DFT results

r2SCAN predicts that orthorhombic W₃CoB₄ (Pmm2) has a states at the Fermi level per eV per atom of its element (W 5d) of 0.53, a states at the Fermi level per eV per atom of its element (Co 3d) of 0.72 and a states at the Fermi level per eV per atom of its element (B 2p) of 0.079.
r2SCAN gives RhPd6Cu (P4/mmm) a states at the Fermi level per eV per atom of its element (Rh 4d) of 1.37, a states at the Fermi level per eV per atom of its element (Pd 4d) of 0.91 and a states at the Fermi level per eV per atom of its element (Cu 3d) of 0.26.
r2SCAN gives ScAlSi (P-62m) a states at the Fermi level per eV per atom of its element (Sc 3d) of 0.66, a states at the Fermi level per eV per atom of its element (Al 3p) of 0.14 and a states at the Fermi level per eV per atom of its element (Si 3p) of 0.19.
r2SCAN gives 6H perovskite NaBa₃Os₂O₉ a states at the Fermi level per eV per atom of its element (Ba 5d) of 0.059, a states at the Fermi level per eV per atom of its element (Os 5d) of 1.05 and a states at the Fermi level per eV per atom of its element (O 2p) of 0.26.
r2SCAN gives Mn2ZnN (R3m) a states at the Fermi level per eV per atom of its element (Mn 3d) of 0.38, a states at the Fermi level per eV per atom of its element (Zn 3d) of 0.008 and a states at the Fermi level per eV per atom of its element (N 2p) of 0.10.
r2SCAN predicts that hexagonal Y₃Rh₉Si₂Sb₃ (P6̄2m) has a states at the Fermi level per eV per atom of its element (Y 4d) of 0.34, a states at the Fermi level per eV per atom of its element (Rh 4d) of 0.39, a states at the Fermi level per eV per atom of its element (Si 3p) of 0.14, a states at the Fermi level per eV per atom of its element (Sb 5s) of 0.081 and a states at the Fermi level per eV per atom of its element (Sb 5p) of 0.25.
r2SCAN gives monoclinic Sc₄BiPSe₂ (P2/m) a states at the Fermi level per eV per atom of its element (Sc 3d) of 0.80, a states at the Fermi level per eV per atom of its element (Bi 6s) of 0.004, a states at the Fermi level per eV per atom of its element (Bi 6p) of 0.12, a states at the Fermi level per eV per atom of its element (P 3p) of 0.053 and a states at the Fermi level per eV per atom of its element (Se 4p) of 0.069.
r2SCAN predicts that orthorhombic CaRh₃Sn₆ (Cmcm) has a states at the Fermi level per eV per atom of its element (Ca 3d) of 0.20, a states at the Fermi level per eV per atom of its element (Rh 4d) of 0.34, a states at the Fermi level per eV per atom of its element (Sn 5s) of 0.058 and a states at the Fermi level per eV per atom of its element (Sn 5p) of 0.26.
r2SCAN gives CaAu3Sb2 (Immm) a states at the Fermi level per eV per atom of its element (Ca 3d) of 0.19, a states at the Fermi level per eV per atom of its element (Au 5d) of 0.074, a states at the Fermi level per eV per atom of its element (Sb 5s) of 0.031 and a states at the Fermi level per eV per atom of its element (Sb 5p) of 0.39.
r2SCAN+rVV10 predicts that orthorhombic YAlC (Cmcm) has a states at the Fermi level per eV per atom of its element (Y 4d) of 0.16, a states at the Fermi level per eV per atom of its element (Al 3p) of 0.076 and a states at the Fermi level per eV per atom of its element (C 2p) of 0.093.
r2SCAN gives Ag2Ga3 (C2/c) a states at the Fermi level per eV per atom of its element (Ag 4d) of 0.057, a states at the Fermi level per eV per atom of its element (Ga 4s) of 0.085 and a states at the Fermi level per eV per atom of its element (Ga 4p) of 0.32.
r2SCAN predicts that orthorhombic TiAuZnAl (Pmmm) has a states at the Fermi level per eV per atom of its element (Ti 3d) of 1.28, a states at the Fermi level per eV per atom of its element (Au 5d) of 0.11, a states at the Fermi level per eV per atom of its element (Zn 3d) of 0.013 and a states at the Fermi level per eV per atom of its element (Al 3p) of 0.19.
r2SCAN predicts that tetragonal Mg₄AgAu₅ (P4/mmm) has a states at the Fermi level per eV per atom of its element (Ag 4d) of 0.039 and a states at the Fermi level per eV per atom of its element (Au 5d) of 0.047.
r2SCAN predicts that tetragonal SrCaAg₂ (P4/mmm) has a states at the Fermi level per eV per atom of its element (Sr 4d) of 1.05, a states at the Fermi level per eV per atom of its element (Ca 3d) of 0.82 and a states at the Fermi level per eV per atom of its element (Ag 4d) of 0.032.
r2SCAN gives Ti4GaAlO2 (P-6m2) a states at the Fermi level per eV per atom of its element (Ti 3d) of 1.08, a states at the Fermi level per eV per atom of its element (Ga 4s) of 0.007, a states at the Fermi level per eV per atom of its element (Ga 4p) of 0.091, a states at the Fermi level per eV per atom of its element (Al 3p) of 0.083 and a states at the Fermi level per eV per atom of its element (O 2p) of 0.16.
r2SCAN gives orthorhombic Eu₃BeO₅ (Pnma) a states at the Fermi level per eV per atom of its element (Eu 5d) of 0.036, a states at the Fermi level per eV per atom of its element (Eu 4f) of 3.41 and a states at the Fermi level per eV per atom of its element (O 2p) of 0.12.